Simulation summary

monoclinic HfO2 (P21/c), Se on O's site, on the O site with 4 Hf neighbours at a mean 2.20 Å, net spin 0 μB at charge +6 and 1 μB at charge +5, in a metastable form at charge +6; HISS (remark: it has rearranged away from the named sites; one charge is never the lowest (negative U); an unsure charge correction; the host also self-traps holes; such values missed their lab check); vertical excitation energy from the VBM to the defect level, initial charge state +6: 4.51 eV